First-principles data

Q: What does r2SCAN with semicore states give for an O atom (bonded to 2 In and 1 Ga at 1.95 to 2.07 Å) in low-density non-crystalline InGaZnO4 (mass density 5.24 g/cm³) (quenched structure 6, no defects) (remark: such values missed their lab check; a learned potential made the glass)?
A: The oxygen-17 quadrupolar coupling C_Q is 5.45 MHz.